First-principles data

At the GGA-PBEsol level, a (100)-oriented Sb₂OS₂ surface (No. 36) (t_film = 5.8 Å) (remark: doubtful: the cells may differ in a second way, such as a distortion that only some of them made, so their differences needn't come from the stated change) shows an electron affinity of 4.4 eV.

According to HSE12, a (110)-oriented TaRb₃Se₂Po₂ surface (No. 42) (t_film = 12.7 Å) has an electron affinity of 2.9 eV.

At the HSE12s+SOC level, the (11-20) surface of LaTlSeTe (R3m) (6.7 Å film) shows an electron affinity of 3.1 eV.

According to LDA, a (100)-oriented AlNaI₄ surface (No. 82) (t_film = 7.1 Å) has an electron affinity of 2.8 eV.

According to GGA-PBEsol, a (11-20)-oriented ordered Cd₀.₂₅Zn₀.₇₅Te surface (No. 160) (t_film = 6.5 Å) has an electron affinity of 3.7 eV.

According to HISS+SOC, a (010)-oriented orthorhombic-I HfO₂ surface (t_film = 5.0 Å) has an electron affinity of 2.7 eV. Measurements on HfO2 (phase not stated) find an electron affinity of 2.7 eV.

According to r2SCAN+D3(BJ), a substitutional Po impurity at the Te site (Po_Te) in a sheet of Ti₂TeSe₆ (1 out of 5) has an electron affinity of 5.2 eV.

According to HSE, a (110)-oriented NbRbS₃ surface (No. 36) (t_film = 12.2 Å) has an electron affinity of 4.1 eV.

According to r²SCAN, a (010)-oriented LiC₂HO₂ surface (No. 2) (t_film = 14.1 Å) has an electron affinity of 3.1 eV.

At the HSE12s level, a (100)-oriented BaSF surface (No. 12) (t_film = 11.7 Å) shows an electron affinity of 1.0 eV.

According to HSE, a (100)-oriented AgLaOSe surface (No. 129) (t_film = 6.1 Å) has an electron affinity of 2.6 eV.

At the GGA-PBEsol level, a (010)-oriented RhAsS surface (No. 29) (t_film = 17.3 Å) shows an electron affinity of 4.7 eV.

At the vdW-DF3-opt2 level, the (100) surface of AlBiO4 (Cmmm) (6.5 Å film) shows an electron affinity of 7.3 eV.

At the HSE level, a (010)-oriented BaCs₂I₄ surface (No. 12) (t_film = 7.6 Å) shows an electron affinity of 2.0 eV.

According to r2SCAN+D4, the (100) surface of In3N2P (Imm2) (7.4 Å film) has an electron affinity of 4.4 eV.

At the r²SCAN level, a (010)-oriented ordered Sr₀.₂Ca₀.₈O surface (No. 12) (t_film = 5.1 Å) shows an electron affinity of 1.5 eV.

According to MS-B86bl, a sheet of PdTi₂S₆ (No. 2) (3-layer stack) has an electron affinity of 5.1 eV.

According to LDA, a sheet of ZnSr₂O₂I₂ (No. 139) (2-layer stack) has an electron affinity of 4.0 eV.

At the N12 level, a (100)-oriented Li₂GeF₆ surface (No. 136) (t_film = 9.2 Å) shows an electron affinity of 4.6 eV.

According to r²SCAN, a (010)-oriented Si surface (No. 11) (11.5 Å thick hydrogen-passivated film) has an electron affinity of 3.3 eV.

According to HISS+SOC, a (110)-oriented double perovskite CdBa₂TeO₆ surface (t_film = 8.8 Å) has an electron affinity of 4.0 eV.

According to GGA-PBEsol, the (11-20) surface of CsAuF6 (R-3) (8.0 Å film) has an electron affinity of 6.3 eV.

According to r2SCAN+rVV10, a sheet of CdI2-type SiS₂ (3-layer stack) has an electron affinity of 5.0 eV.

At the GGA-PBEsol level, a (110)-oriented PuK₂Cl₆ surface (No. 12) (t_film = 11.7 Å) shows an electron affinity of 5.5 eV.